DFT-r2SCAN gives InAl2N3 (space group Cmc21) a net magnetization of 0.00 μ_B/atom.
r2SCAN+U gives Mn3Cr(PO4)4 (space group Pm) a net magnetization of 0.04 μ_B/atom.
DFT-r2SCAN predicts that LaRh5Si2 (space group Immm) has a net magnetization of 0.00 μ_B/atom.
optB86b-vdW predicts that SbI3Br2Cl6 (space group P-1) has a net magnetization of 0.00 μ_B/atom.
r2SCAN+rVV10 gives CrSeCl (space group Pmmn) (remark: the magnetic order is undecided) a net magnetization of 1.00 μ_B/atom.
DFT-r2SCAN predicts that Ba4Sn2Bi5 (space group I4/mmm) has a net magnetization of 0.00 μ_B/atom.
DFT-HSE06 predicts that AlSiP (space group R3m) has a net magnetization of 0.00 μ_B/atom.
DFT-r2SCAN gives LaAg2In (space group Fm-3m) a net magnetization of 0.00 μ_B/atom.
DFT-r2SCAN gives Sc7C5 (space group C2/m) a net magnetization of 0.00 μ_B/atom.
DFT-r2SCAN predicts that DyScS3 (space group Pnma) (remark: 4f moments left out) has a net magnetization of 0.00 μ_B/atom.
DFT-HSE06 predicts that HgTeO4 (space group C2/c) has a net magnetization of 0.00 μ_B/atom.
r2SCAN+U gives BaMo3O10 (space group P21/c) a net magnetization of 0.00 μ_B/atom.
DFT-r2SCAN predicts that Zr2P3S (space group P4mm) has a net magnetization of 0.00 μ_B/atom.
DFT-r2SCAN predicts that TlSc4N3 (space group P6_3/mmc) has a net magnetization of 0.00 μ_B/atom.
DFT-r2SCAN gives La4PtIn12 (space group Im-3m) a net magnetization of 0.00 μ_B/atom.
DFT-r2SCAN predicts that ScFe4Al8 (space group I4/mmm) has a net magnetization of 0.51 μ_B/atom.